Simulation summary

Compound & Case & Theory & Remark & q(E$_{F}$ = E$_{VBM}$), a-InGa$_{3}$Zn$_{2}$O$_{8}$ [e] & Stable charge state at the CBM of amorphous InGa$_{3}$Zn$_{2}$O$_{8}$ [e] \\
\hline
fluorine interstitial close to the amorphous HfO$_{2}$/amorphous InGa$_{3}$Zn$_{2}$O$_{8}$ interface & z = 5.4 Å into a-InGa$_{3}$Zn$_{2}$O$_{8}$ (z = 0 at interface 1), nearest bonded atoms 1 Ga at q = +1 and 2 Zn at q = -1 & TASK & one site in one model; shallow levels aren't counted; includes a wider rearrangement of the stack; the defect moves or rebonds away from this site & 1 & -1 \\